Computed values

O-vacancy–F complex near the SiO2/Si0.75Ge0.25(001) interface (Si0.75Ge0.25 strained to Si), z = 0.4 Å into amorphous SiO2, with z = 0 at interface 1 by r2SCAN meta-GGA (remark: one site in one model; its depth differs with its charge; the same calculation in HSE06 missed its lab check) => transition level above valence band of Si0.75Ge0.25 (+1/0) 0.23 eV